{"compound": "half-Heusler GeHfPt", "space_group": "F4̄3m, no. 216", "method": "PET-MAD-S 1.6+D3(BJ) (machine-learned potential)", "softest optical mode frequency at q = 0 (negative if unstable) [cm^-1]": 170.8}
{"compound": "CaFSbZn", "space_group": "P4/nmm, no. 129", "method": "PET-OMAD-S (machine-learned potential)", "softest optical mode frequency at q = 0 (negative if unstable) [cm^-1]": 66.12}